With r2SCAN meta-GGA, we obtain for CoGaRuTi [F4̄3m, #216] (pressurized to 2 GPa) (remark: without LO-TO splitting) a maximum zone-center phonon frequency (no LO-TO splitting) of 270 cm⁻¹.